Computed values

formula & case & functional & remark & result \\
\hline
an isolated pair of neutral Ge and Au atoms & lowest electronic state found, spin-unrestricted & scalar-relativistic r²SCAN & - & net number of unpaired spins (0.9 Å apart) 1; net number of unpaired spins (1 Å apart) 3; net number of unpaired spins (1.1 Å apart) 3; net number of unpaired spins (1.2 Å apart) 1; net number of unpaired spins (1.3 Å apart) 1; net number of unpaired spins (1.4 Å apart) 1 \\
aqueous wet-etch step in which two HF together break the Ge-O bond of the GeO2 model Ge(OH)3-OGe(OH)3 & extra explicit H2O: 3, etchant: 1 mol/L, preassociated, mechanism: associative & LC-ωPBE-D3(BJ)/SMD//B3LYP-D4 & this method missed its lab check; the change with temperature is unreliable & log10 of the Eyring rate per bond in s⁻¹ (80 °C, 1 mol/L of preassociated etchant) 5.0 \\
V_O in a-InGaZnO4 (cooling rate 3 K/ps) & 168-atom supercell, sample 3 & DD-PBE0 & a learned potential made the glass; not checked against measurements & long-range migration barrier from the deepest site (charge +2) 1.43 eV \\
solid Ga2(C7H17N2)2Cl2H2 (C7H17N2 has SMILES CN(C)CC(C)(C)C[NH-]) & molecular crystal, SG P21/c, 2 f.u./primitive cell & rev-vdW-DF2 & - & density 1.510 g/cm³; lattice constant along the unique axis 8.199 Å \\